Calculations on an Au-for-Zn substitution (Au<sub>Zn</sub>) in wurtzite zinc monoxide (charge +2, spin 1/2, about Cs symmetry, nucleus: Zn with 4 O at 1.94 to 2.01 Å, 2.01 Å from the atom with the most spin, mean of 2 alike) with PBEsol on HSE06 geometries (remark: the isotropic part lacks core polarization) yield an isotropic ⁶⁷Zn hyperfine coupling a of -10.3 MHz and an axial ⁶⁷Zn hyperfine coupling b (A∥ = a + 2b) of -2.26 MHz.